## orthorhombic ZrNb$_{2}$Ru$_{3}$ (Cmmm, orthorhombic)
r2SCAN results
Zr 4d PDOS per atom integrated over occupied states: 2.9
E$_{F}$-referenced center of mass of the occupied Zr 4d partial DOS: -3.40 eV
Nb 4d PDOS per atom integrated over occupied states: 4.0
E$_{F}$-referenced center of mass of the occupied Nb 4d partial DOS: -3.37 eV
Ru 4d PDOS per atom integrated over occupied states: 7.3
E$_{F}$-referenced center of mass of the occupied Ru 4d partial DOS: -3.34 eV

## tetragonal Y$_{2}$CoPt$_{3}$Ge$_{4}$ (P$\bar{4}$m2, tetragonal)
r2SCAN results
calculated E$_{g}$ (with SOC): 0.00 eV

## hexagonal ThRhSn (P$\bar{6}$2m, hexagonal)
r2SCAN results
Th 6d PDOS per atom integrated over occupied states: 2.7
E$_{F}$-referenced center of mass of the occupied Th 6d partial DOS: -2.88 eV
Th 5f PDOS per atom integrated over occupied states: 0.6
E$_{F}$-referenced center of mass of the occupied Th 5f partial DOS: -2.07 eV
Rh 4d PDOS per atom integrated over occupied states: 8.3
E$_{F}$-referenced center of mass of the occupied Rh 4d partial DOS: -2.92 eV

## monoclinic BaPt(SO$_{4}$)$_{2}$ (C2/m, monoclinic)
r2SCAN results
m$_{e}$*: 2.40 m₀